When one impact of a neutral 50 eV Ar atom on α-Al2O3(0001) covered by 15.3 bridging OH groups per nm² (θi = 0°, b = 1.44 Å from H at +0.8 Å and 0.95 Å from O at 0 Å relative to the top, T_slab = 0 K) is calculated with r2SCAN molecular dynamics (remark: not checked against measurements; one trajectory, not a mean), the θ_out of reflected Ar w.r.t. the surface normal is 16 deg and the change in flight direction of the Ar projectile on reflection is 164 deg.